Simulation summary

reaction step from Zn(C₂H₅)₂F* and MoF₄* to Mo(C₂H₅)F₄* and Zn(C₂H₅)F* on the Mo(110) facet / RPBE//rev-vdW-DF2 (remark: this method puts whole depositions too far uphill; a bond is so stretched that an adsorbate may be little more than its pieces) / reaction energy (each species adsorbed separately): 0.37 eV
the reaction OH* → H* + O* on Ru(0001) precovered with 11.8 O per nm², 1.02 nm² cell / rev-vdW-DF2 (remark: not checked against measurements) / reaction energy (each species adsorbed separately): 0.39 eV